DFT results

formula & space group & theory & valence spin splitting [meV] & valence spin splitting coefficient α [eV Å] & conduction spin splitting [meV] & conduction spin splitting coefficient α [eV Å] \\
\hline
monoclinic CsSrTaS4 & P21/m, #11 & r²SCAN + SOC & 0.00 & 0.00 & 0.00 & 0.00 \\